Simulation summary

Task: estimate the PBEsol on HSE06 geometries result for Ir on Ga's site in beta-Ga2O3 in C2/m (charge +1, spin 1/2, on the Ga site with 6 O at a mean 2.00 Å, about Cs symmetry, nucleus: Ga with 6 O at 1.91 to 2.14 Å, 3.13 Å from the atom with the most spin, mean of 2 alike).
Answer: ⁶⁹Ga quadrupolar coupling constant C_Q 10.4 MHz and spin density integrated over the atom's Voronoi cell 0.003 electrons

Q: What does HSE06 give for Hg on Ga's site in wurtzite GaN in P63mc (charge +1, spin 1, about Cs symmetry, nucleus: Ga with 4 N at 1.93 to 1.95 Å, 3.91 Å from the atom with the most spin, mean of 2 alike)?
A: The ⁶⁹Ga quadrupolar coupling constant C_Q is -7.87 MHz, the asymmetry parameter η is 0.61, the spin density integrated over the atom's Voronoi cell is 0.002 electrons, the s-orbital spin population in the atom's PAW sphere is -0.002 electrons and the integrated d spin density inside the atomic PAW sphere is 0.005 electrons.